First-principles data

## TlS (R-3m), r2SCAN structure
r2SCAN+SOC + Boltzmann transport with a constant mean free path results
remark: the same calculation in r2SCAN missed its lab check; without dispersion, so weakly bound layers or chains may lie too far apart; its Fermi surface is small, so slight doping could change this greatly; it has a gap, or nearly one, in some functional, so may be no metal; so anisotropic that a polycrystal's value can lie far from the mean
apparent charge-carrier density from the modulus of the mean Hall constant at 295 K: 0.0356 ×10²² cm⁻³
μ_H(295 K) per nm of mean free path: 6.39 cm2/V·s

## the aqueous cleavage of the Hf-O bond of Hf(OH)3-OZr(OH)3 (a cluster model of doped or mixed HfO2) by HF with H3O⁺, 3 further explicit waters, etchant at 1 mol/L, its parts already together, a path on which the metal first binds the new group
PBE0-D3(BJ)/SMD//B3LYP-D4 results
remark: this method missed its lab check; includes the metal's uptake of water; the metal may hold too few waters; forms with a further bridge, which can be much lower, were left out
free energy of the product complex with respect to the isolated reactants at 25 °C: -143.3 kJ/mol

## the aqueous reaction HF + Si(NH2)(OSiH3)3 → SiF(NH2)(OSiH3)2 + SiH3(OH), undissociated molecules at 1 mol/L in pure water, no explicit solvent
r2SCAN-D4/SMD//B3LYP-D4 results
remark: checked against only a few measurements; the continuum hydrates HF too weakly
ΔG at 25 °C: -36.1 kJ/mol

## Ba3Ti2O7 (Ruddlesden-Popper), (001) film at 0% biaxial strain, space group Fmm2, the ideal Ruddlesden-Popper cell's axes a ≤ b
DFT-LDA results
remark: not checked against measurements; functionals disagree on how polar it is; the cell is polar, so this may be a frozen ferroelectric's response
ionic polarization calculated from formal charges: 6.1 μC/cm²

## gas-phase dissociative electron attachment e⁻ + Al(nBu)Cl2 → Al(nBu)Cl + Cl⁻
ωB97M-V//ωB97X-D3(BJ) results
remark: not checked against measurements
thermodynamic energy threshold E_thr at 0 K: 1.64 eV

## aniline adsorbed on Si(111), with one Cl on each top Si atom, 0.87 intact molecules per nm²
r2SCAN+rVV10 results
remark: not checked against measurements
E_slab+ads − E_slab − E_ads,free: -0.40 eV

## unsupported 3-cation-layer ZrO2 (111) slab cleaved from the centrosymmetric orthorhombic Pbcn phase, Miller indices referred to a 5.0 × 5.6 × 5.2 Å cell, clean surface
r2SCAN on r2SCAN+rVV10 geometries results
remark: not checked against measurements; the Pbcn crystal isn't quite a minimum; the film left that phase as it relaxed, and what it became depends on the search
surface excess energy per unit area relative to the parent crystal, averaged over both sides: 1.175 J/m2
energy with respect to the bulk monoclinic (P21/c) phase: 714.9 meV per cation
absolute difference in E_vac between the top and bottom surfaces: 0.00 eV

## a-Si3N4 slab terminated by NH2 (4.3 nm⁻²) and NH (4.3 nm⁻²), reaction N-H* + Si2Cl6 → N-SiCl3* + SiHCl3, surface cell area 1.16 nm², p = 10 Pa
transition-state theory on rev-vdW-DF2//r2SCAN+rVV10 results
remark: this method missed its lab check on sticking probabilities; a higher saddle may lie on the way; includes a surface proton's move; its edge-sharing tetrahedra may be unusually reactive; one patch of a glass that a learned potential made; the slab has a lower form; with estimated vibrations
log10 of the net turnover frequency in s⁻¹ at 150 °C, neglecting competing reactions: 2.0
log10 of the net turnover frequency in s⁻¹ at 250 °C, neglecting competing reactions: 1.3
log10 of the net turnover frequency in s⁻¹ at 350 °C, neglecting competing reactions: 0.8
log10 of the net turnover frequency in s⁻¹ at 450 °C, neglecting competing reactions: 0.4

## silanol-terminated SiO2 (α-cristobalite, (101) face) with 4.9 single ≡Si–OH sites per nm², O atom (in C7H12HfNO2; bonded to H, O and Hf; donating an H bond to O) of the adsorbed product of the step O-Hf(C5H5)(NMe2)2* + H2O2 → O-Hf(C5H5)(NMe2)(OOH)* + HNMe2 (earlier: HfCp(NMe2)3 binds at O-H and loses NMe2 as HNMe2), coverage 0.61 × 10¹⁴ cm⁻²
r2SCAN ΔSCF on r2SCAN+rVV10 geometries results
remark: its lab check passed, but had no case like this; the product may have lower forms
initial-state term of ΔE_B(O 1s) relative to the substrate line: 1.48 eV

## a-InGaZnO4 with OH coverage of 6.9 nm⁻², O atom (bonded to C, and to Ga of the surface; accepting an H bond from O) of intact adsorbed hexafluoroacetylacetone (enol), coverage 0.86 × 10¹⁴ cm⁻²
r2SCAN+rVV10 results
remark: one small patch, and a learned potential made the glass; the surface is metastable, as it has a lower form; at best metastable, as a reacted form is lower; a bond of the surface opens
interatomic distance between bonded O and C atoms: 1.33 Å
d(O–Ga_surf): 1.90 Å
H···A contact length of the accepted hydrogen bond (D = O): 1.81 Å
vertical position with respect to the top non-H surface atom prior to adsorption: 0.6 Å

## monoclinic HfO2(010) film with W(110) top and bottom electrodes and 5.6 × 10¹⁴ cm⁻² of extra oxygen, interstitial O (1.5 Å into the monoclinic HfO2(010) from the electrode's outer plane; nearest its centre are O at 0.0 Å, Hf at 2.0 Å and W at 2.0 Å) in a stack
PBEsol on r2SCAN geometries results
remark: atoms' shifts narrowly missed their lab check; one small model of the interface
defect-induced initial-state O 1s core-level shift for one atom 3.4 Å from the defect center: 0.01 eV
defect-induced initial-state O 1s core-level shift for one atom 3.5 Å from the defect center: -0.07 eV
defect-induced initial-state O 1s core-level shift for one atom 3.6 Å from the defect center: 0.08 eV
defect-induced initial-state W 4f core-level shift for one atom 3.6 Å from the defect center: 0.02 eV

## one added water molecule (whole or as two hydroxyls) in amorphous In-Zn oxide (In:Zn = 1:5), at a site beside a void where it rests at charge 0 as two hydroxyls, with O bonded to Zn at 2.05 Å, Zn at 2.06 Å, Zn at 2.21 Å, and O bonded to Zn at 1.95 Å, Zn at 2.01 Å, Zn at 2.05 Å, Fermi level at the conduction band minimum, against water vapour
HSE06 (relaxed in HSE06) results
remark: a learned potential made the glass; not checked against measurements, and a related check on crystals missed; without dispersion; one site in one model; includes a lasting rearrangement of the glass
defect formation energy, q = 0: -0.02 eV

## a 2-atom Al cluster on W(110), lowest form found, unreacted with the surface
r2SCAN+rVV10 results
remark: this method missed its lab check
energy released per atom when isolated adatoms aggregate into the cluster (positive if exothermic): 0.18 eV
E_(N−1) + E_1 − E_N (adsorbed clusters and isolated adatom): 0.36 eV
energy per atom above the bulk-metal reference: -0.73 eV
E_b/n relative to isolated gas-phase atoms (positive = bound): 4.46 eV

## Al(C2H5)3 on the Al-terminated (001) surface of θ-phase CuAl2
rev-vdW-DF2 results
ΔE_ZPE upon adsorption: -0.01 eV
Bader charge on the adsorbate (net): -0.32 e
adsorbate-induced work function change, one adsorbate per 1.46 nm²: -0.11 eV
harmonic ν_max of the adsorbate: 3014 cm-1

## surface reaction CH3NCHO(ads) + O(ads) → CH3NCO(ads) + OH(ads) on Cu(111)
RPBE//rev-vdW-DF2 results
reaction barrier referenced to the separately adsorbed reactants: 1.83 eV

## reaction Ta(CH3O)5(g) + 2 SiCl4(g) → TaSi2(s) + 5 CO(g) + 7/2 H2(g) + 8 HCl(g)
r2SCAN+rVV10//rev-vdW-DF2 results
remark: this method missed its lab check, putting depositions too far uphill
reaction energy (electronic): 17.78 eV
reaction free energy at 200 °C with each gas at 1 bar: 7.19 eV
reaction free energy at 300 °C with each gas at 1 bar: 5.37 eV
reaction free energy at 400 °C with each gas at 1 bar: 3.55 eV

## wurtzite AlN with 41.7% Sc on the cation sublattice, (0001) layer biaxially strained by 0%, one Al28Sc20N48 quasirandom cell, no configurational averaging
DFT-LDA results
remark: the same calculation in r2SCAN+rVV10 missed its lab check; functionals disagree widely
k_t²: 39.7 %

## amorphous Ga2O3 containing an H_i defect, structure 8, 180 atoms per cell
HSE06 + transition-state theory with r2SCAN prefactors results
remark: a learned potential made the glass; the activation energy is too high, to judge by measurements
log10 D (cm²/s) at 100 °C, q = +1: -19.1
log10 D (cm²/s) at 200 °C, q = +1: -15.5
log10 D (cm²/s) at 300 °C, q = +1: -13.1
log10 D (cm²/s) at 400 °C, q = +1: -11.4

## NH on P's site in free-standing monolayer phosphorene
HSE06 hybrid DFT results
remark: such sites, shapes and spins missed their lab check
N_↑ − N_↓ (q = +1): 0.0 μ_B
N_↑ − N_↓ (q = 0): 1 μ_B
N_↑ − N_↓ (q = -1): 0.0 μ_B

## otherwise bare GaN(10-10) slab with adsorbed InMe3, 1.01 intact molecules per nm²
r2SCAN+rVV10 results
remark: not checked against measurements; at best metastable, as a reacted form is lower in r2SCAN+rVV10
E_slab+ads − E_slab − E_ads,free: -1.82 eV

## the Σ3 (55-1)/(117)[1-10] asymmetric tilt grain boundary in rock-salt TiN
r2SCAN meta-GGA results
remark: a lower structure may exist
nearest-neighbour N–N spacing (minimum): 2.57 Å
d_min(N-Ti): 1.99 Å
nearest-neighbour Ti–Ti spacing (minimum): 2.77 Å

## gas-phase reaction Nb(SiH3)Cl4 → NbCl4 + SiH3
a collision-limit estimate on r2SCAN-D4//PBE0-D3(BJ) results
remark: not checked against measurements
log10 k_∞ (s⁻¹), upper bound, 200 °C: 3.2
log10 k_∞ (s⁻¹), upper bound, 300 °C: 5.7
log10 k_∞ (s⁻¹), upper bound, 400 °C: 7.5

## reaction Rh(EtCp)(CO)2(g) → Rh(s) + 23/4 C(s) + CO2(g) + 9/4 CH4(g)
RPBE//rev-vdW-DF2 results
remark: this method missed its lab check, putting depositions too far uphill
reaction energy (electronic): -2.69 eV
reaction free energy at 200 °C with each gas at 1 bar: -3.86 eV
reaction free energy at 300 °C with each gas at 1 bar: -4.08 eV
reaction free energy at 400 °C with each gas at 1 bar: -4.28 eV

## HF-adsorbed fluorinated wurtzite ZnO(0001) (1.8 HF/nm² on a surface with 5.6 bridging F/nm²), removal of one surface atom as ZnF2(g), lateral cell area of 1.08 nm²
HSE06//r2SCAN+rVV10 results
remark: not checked against measurements; a rebuilt layer, which a real surface needn't reach; an upper bound; the polar slab has an unscreened field
ΔE_removal at the most favorable site found, with any ligands drawn from the surface: 3.37 eV